Calculated properties

## W₂MoO₉ in P4/mmm
GGA-PBE results
volume: 14.0 A^3/atom